## interstitial C at the coincidence interface of Si-terminated NiSi2(111) with O-terminated α-quartz SiO2(0001), most stable interstitial site, one solute atom per 0.88 nm², matched at 7:4 surface cells, rotated by 19.1°, SiO2 strained by 2.4% and 2.4%
r2SCAN results
remark: not checked against measurements; an idealized interface, with no sites tried inside the SiO2; the partner has distorted
E_seg relative to a bulk NiSi₂ interstitial site (negative = bound): -2.25 eV